r2SCAN+rVV10 run on α-cristobalite SiO2(101) with 4.9 single silanols per nm², band of the skeletal bend at Mo bonded to three N and O (mixed with the Mo-N stretch of N bonded to C and Mo; skeletal bend at C bonded to three C and N; the higher in wavenumber of 2 such; one mode per cell) at the reacting site after the step O-H* + Mo(NtBu)2(NMe2)2 → O-Mo(NtBu)2(NMe2)* + HNMe2, 1.6 nm² cell (remark: not checked against measurements; the product may have lower forms) finished: integrated IR absorption intensity per cell, polarised along the surface normal = 5.4 km/mol